Calculated properties

| crystal | system | theory | contribution of cobalt 3d atomic orbitals to the molecular orbital that loses an electron on vertical ionization [%] | contribution of carbon 2p atomic orbitals to the molecular orbital that loses an electron on vertical ionization [%] | r<sub>rms</sub> (ionized orbital, vertical ionization) [Å] |
|---|---|---|---|---|---|
| gaseous CoCp(PMe3) | name: (cyclopentadienyl)(trimethylphosphine)cobalt | ωB97M-V//ωB97X-D3(BJ) | 93 | 5 | 0.9 |